Calculated properties

DD-PBE0 on HSE06 geometries predicts that a Ti interstitial in baddeleyite-type hafnium oxide (charge state +3, total spin 1/2, approximate point group C1) has a net unpaired spin on all hafnium atoms combined of 0.11 electrons, a net unpaired spin on all oxygen atoms combined of 0.15 electrons and a net unpaired spin on all titanium atoms combined of 0.74 electrons.